Formula	Symmetry	System	lab value	Functional	Remark	Result
tetragonal Ir8CoRu	P4/m	-	-	DFT (r2SCAN)	-	average DOS within approximately ±0.4 eV of the Fermi level 0.994 states/eV per atom; highest phonon frequency at q = 0 for the cell used in the calculation 218.9 cm-1; mixing enthalpy with respect to I4/m Ir4Co and I4/m Ir4Ru 36.78 meV per atom
trigonal RbLiSnCl6	P312	(0001)-plane biaxial strain: -0.8%	-	PET-OMat-S+D3(BJ) (machine-learned potential)	without LO-TO splitting	highest Γ-point phonon frequency 317 cm-1
orthorhombic Si3GeS4Se4	Imm2	-	-	SevenNet-l3i5+D3(BJ) (machine-learned potential)	doubtful: it relaxed to a cell whose proportions differ from the given one's by over 8%	formation energy per atom -0.5 eV atom⁻¹
orthorhombic ordered Al0.5Ga0.5O	Imm2	-	-	mBEEF	doubtful: it includes the strain energy of another functional's geometry	mixing enthalpy with respect to Immm GaO and Immm AlO -60.03 meV per atom
trigonal CdHg2S3	P3m1	-	-	DFT (LDA)	-	formation energy per atom -0.6 eV atom⁻¹
tetragonal Sn8PbSi	I-4	-	-	DFT (r2SCAN)	-	formation energy per atom 0.1 eV atom⁻¹
GaAl3BAs5	R3m	-0.75% biaxial strain in the (0001) plane	-	hybrid DFT (HSE06)	without LO-TO splitting	highest Γ-point phonon frequency 647 cm-1
hexagonal Ba3B2Ti3O12	P-62m	(0001)-plane biaxial strain: +1.6%	-	hybrid DFT (HSE06)	-	calculated band gap Eg 3.8 eV
trigonal ZrPtSe3Te	P3m1	-	-	vdW-DF	-	formation energy per atom -0.9 eV atom⁻¹
Mg3Hg3S4Se2	P3m1	on the lattice of Cd3Hg3S4Se2	-	DFT (PBEsol)	-	lowest ω_opt(Γ) (< 0 if imaginary) 20.37 cm-1
trigonal Au9CdIn2	P-3m1	-	-	DFT (r2SCAN)	-	mean atomic volume 18 Å3/atom
hexagonal ordered Na0.5Li0.5Se	P-6m2	-	-	TPSS	-	average DOS within approximately ±0.2 eV of the Fermi level 0.247 states/eV per atom; avg. Fermi velocity vF 3.264 10⁵ m/s
trigonal BaMgAg2V2O8	P-3	[1-100] axis strained by +2.25%, remaining dimensions unchanged	-	PET-OMAD-S (machine-learned potential)	without LO-TO splitting	highest Γ-point phonon frequency 853 cm-1
trigonal Sc2AuGa3	P3m1	-	-	r2SCAN+SOC	-	mean atomic volume 18 Å3/atom
tetragonal LaPdZnGe2	I-4m2	-	-	hybrid DFT (HSE06)	-	mean atomic volume 19 Å3/atom
hexagonal yttrium dialuminide	P6/mmm	(0001)-plane biaxial strain: -1%	unstrained YAl2 (Fd-3m): density = 3.933 g/cm³ (X-ray density)	DFT (r2SCAN)	-	unit-cell edge length a 4.469 Å; lattice parameter c 3.618 Å; crystal density 3.791 g/cm^3; average nearest-neighbor distance ⟨dNN⟩ 2.771 Å; smallest first-neighbour distance of yttrium 3.151 Å; maximum first-shell bond length around yttrium 3.618 Å
orthorhombic PdPtSe2	Pmmm	-	-	DFT (r2SCAN)	-	crystal density 8.755 g/cm^3; average nearest-neighbor distance ⟨dNN⟩ 2.441 Å; unit-cell edge length a 3.668 Å; b-axis length 3.672 Å; lattice parameter c 6.470 Å; mean bond length between the Se site and its 4 nearest neighbours 2.446 Å
cubic barium aluminum niobate	Fm-3m	-	-	DFT (PBEsol)	-	mean atomic volume 13 Å3/atom
LiMoOsAl	F-43m	-	-	WC	-	average DOS within approximately ±0.2 eV of the Fermi level 0.129 states/eV per atom
orthorhombic Mg2Zn2STe3	Pmm2	cell parameters taken from Mg2Cd2STe3	-	PBEsol0+SOC	without LO-TO splitting	highest Γ-point phonon frequency 300 cm-1
antiperovskite La3InO	Pm-3m	-	-	PET-OMAD-S (machine-learned potential)	-	bulk modulus B0 64 GPa
SnF4	I-43m	at 6 GPa	-	PET-OMat-S+D3(BJ) (machine-learned potential)	-	lowest ω_opt(Γ) (< 0 if imaginary) -127.4 cm-1
monoclinic Cu2ScInW4O16	C2	-	-	DFT (PBEsol)	-	mean atomic volume 11 Å3/atom
MoSi2-type Ti2Pd	-	uniaxially strained by -2.25% along [100]	-	DFT (PBEsol)	-	average DOS within approximately ±0.2 eV of the Fermi level 0.664 states/eV per atom; avg. Fermi velocity vF 3.923 10⁵ m/s; total energy per atom referenced to zero strain 4.138 meV per atom; σ_uniaxial (tensile > 0) -3.486 GPa